Simulation summary

Pd migration by the interstitial mechanism in MoC (P-6m2) was studied in RPBE on r²SCAN geometries (remark: not checked against measurements), where its migration barrier within the (001) plane equals 1.60 eV, its migration energy for three-dimensional diffusion equals 2.97 eV, its formation energy of the highest transition state for Pd migration, referenced to bulk Pd equals 10.85 eV, its relative energy of the true interstitial configuration, referenced to the most stable configuration with the atom on a host site equals 0.97 eV and its interstitial migration energy E_m along a path that never takes a substitutional site equals 2.41 eV.
Within optB86b-vdW on r²SCAN geometries, W_i diffusion in niobium silicide NbSi2 (#180) (remark: not checked against measurements) is found to have a migration energy for three-dimensional diffusion of 0.86 eV and a formation energy of the highest transition state for W migration, referenced to bulk W of 5.84 eV.
O_i migration along the (011) twin boundary of C54-phase TiSi2 (with a the shortest axis and c the longest) was studied in RPBE (remark: not checked against measurements), where its migration barrier along [100] equals 0.97 eV, its migration barrier along [01-1] equals 0.64 eV, its migration barrier along the easiest direction, referenced to bulk equals 0.29 eV and its migration barrier in the easiest direction minus the bulk's, plus the segregation energy equals -0.43 eV.
Mg_i diffusion in hexagonal GeO2 (path: the lowest for long-range travel along one line, charge +2) was studied in r²SCAN (remark: not checked against measurements), where its migration energy ΔE_m equals 0.11 eV.
Ag migration by the interstitial mechanism in Ta5N6 (P63/mcm) was studied in r²SCAN (remark: not checked against measurements; the ideal crystal is unstable in this method; a lower path may be missing; may be a little too low, as the path may rely on the cell's periodic images), where its migration barrier within the (001) plane equals 3.94 eV, its upper bound on the migration barrier for three-dimensional diffusion equals 6.65 eV and its formation energy of the highest transition state for Ag migration, referenced to bulk Ag equals 8.48 eV.
Zr diffusing by the vacancy mechanism in tungsten carbide WC (#187) (substitutional on the W site, paired with V_W) was studied in optB86b-vdW on r²SCAN geometries (remark: not checked against measurements; activation energies built on it missed their lab check), where its migration barrier within the (001) plane equals 3.90 eV, its upper bound on the migration barrier for three-dimensional diffusion equals 3.90 eV and its highest transition-state energy among the impurity hops, referenced to the ground-state impurity–vacancy complex equals 2.00 eV.
Within optB86b-vdW on r²SCAN geometries, Pd migration by the vacancy mechanism in AuAl2 (Fm-3m) (on Al's site, paired with a vacancy of Al) (remark: not checked against measurements; activation energies built on it missed their lab check) is found to have a migration energy for three-dimensional diffusion of 1.15 eV and a highest transition-state energy among the impurity hops, referenced to the ground-state impurity–vacancy complex of 1.15 eV.
Within RPBE on r²SCAN geometries, Ir diffusing by the vacancy mechanism in niobium boride NbB2 (#191) (substitutional on the Nb site, paired with V_Nb) (remark: not checked against measurements; an upper bound; activation energies built on it missed their lab check) is found to have a migration barrier within the (001) plane of 4.41 eV, an upper bound on the migration barrier for three-dimensional diffusion of 7.36 eV and a highest transition-state energy among the impurity hops, referenced to the ground-state impurity–vacancy complex of 1.49 eV.
Fe diffusing by the vacancy mechanism in iridium oxide IrO2 (#136) (substitutional on the Ir site, paired with V_Ir) was studied in PBEsol on r²SCAN geometries (remark: not checked against measurements; a saddle isn't fully relaxed; a lower path may be missing; activation energies built on it missed their lab check), where its migration energy for three-dimensional diffusion equals 3.95 eV and its highest transition-state energy among the impurity hops, referenced to the ground-state impurity–vacancy complex equals 2.19 eV.
Within PBEsol, diffusion of the Si self-interstitial in bulk Pnma NiSi (remark: the same calculation in r2SCAN missed its lab check; the defect's lowest form includes an antisite, and might come apart) is found to have an activation barrier for migration of 1.13 eV.
Within r²SCAN, diffusion of the interstitial N along the Σ3 (112)[1-10] symmetric tilt grain boundary in L12 Al3Sc (remark: not checked against measurements) is found to have a migration barrier along [1-10] of 1.29 eV, a migration barrier along [11-1] of 1.71 eV, a migration barrier along the easiest direction, referenced to bulk of 0.23 eV and a migration barrier in the easiest direction minus the bulk's, plus the segregation energy of -0.75 eV.
Within PBEsol, diffusion of the interstitial H along the Σ5 (001) twist grain boundary in diamond-cubic Si (charge state -1) (remark: not checked against measurements; no finite-size charge correction; a filled level lies in the conduction band, so the defect's own charge may not be the cell's) is found to have a migration barrier along [-130] of 1.08 eV and a migration barrier along the easiest direction, referenced to bulk of 0.37 eV.
Within PBEsol, diffusion of the interstitial H along the (112)[1-10] symmetric tilt grain boundary in C11b MoSi2 (remark: not checked against measurements) is found to have a migration barrier along [1-10] of 0.81 eV, a migration barrier along [11-1] of 1.25 eV, a migration barrier along the easiest direction, referenced to bulk of 0.39 eV and a migration barrier in the easiest direction minus the bulk's, plus the segregation energy of -0.53 eV.
Within RPBE, diffusion of the Ru vacancy along the coincidence interface of RuAl(110) with Ti-terminated TiN(111) (13:21 surface unit cells, twist angle 11.3°, in-plane strain in TiN of 1.7% and -1.2%) (remark: the same calculation in r2SCAN missed its lab check; an idealized interface) is found to have a migration barrier along [001] of 2.25 eV, a migration barrier along [1-10] of 2.17 eV, a migration barrier along the easiest direction, referenced to bulk of 0.21 eV and a migration barrier in the easiest direction minus the bulk's, plus the segregation energy of -0.11 eV.
Within optB86b-vdW on r²SCAN geometries, Ge diffusing by the vacancy mechanism in niobium nitride NbN (#187) (substitutional on the Nb site, paired with V_Nb) (remark: not checked against measurements; activation energies built on it missed their lab check) is found to have a migration barrier within the (001) plane of 2.34 eV, an upper bound on the migration barrier for three-dimensional diffusion of 3.37 eV and a highest transition-state energy among the impurity hops, referenced to the ground-state impurity–vacancy complex of 0.08 eV.
Within PBEsol on r²SCAN geometries, Sn diffusing by the vacancy mechanism in NiAl intermetallic (#221) (Sn substituting for Ni together with an Ni vacancy as the initial state, whose lowest-energy solute-vacancy complex places Sn on an Al site) (remark: not checked against measurements; an upper bound; activation energies built on it missed their lab check) is found to have a migration energy for three-dimensional diffusion of 2.55 eV and a highest transition-state energy among the impurity hops, referenced to the ground-state impurity–vacancy complex of 1.33 eV.